DFT results

## w-AlN, substitutional iridium on the aluminum site, charge +1, spin 1/2, about C1 symmetry, nucleus: Ir with 4 N at 1.97 to 2.06 Å, part of the defect and with the most spin
HSE06 results
remark: transition-metal guests' couplings missed their lab check; much of the isotropic part may be the PAW potential's error; the PAW potential made test molecules' isotropic parts too large; the orbital term is left out, and may be large; the isotropic part lacks core polarization; in a test radical the isotropic part was over 25% off the all-electron value
principal ¹⁹³Ir hyperfine coupling constant (smallest in magnitude): -10.2 MHz
principal value of A(¹⁹³Ir) of intermediate magnitude: -62.5 MHz
¹⁹³Ir A-tensor principal component of greatest magnitude: -105 MHz